First-principles data

Crystal; Symmetry; Case; Method; Remark; Result
hexagonal NbSi2; -; As_{Si} defect, As doping level: 5.56%; DFT (PBE); -; density of states within about 0.4 eV of the Fermi level 0.332 states/eV per atom
Sn2GeSi21; No. 35; -; DFT-LDA; doubtful: it includes the strain energy of another functional's geometry; energy of mixing from GeSi7 and SnSi7 in the Cmm2 structure 2.085 meV/atom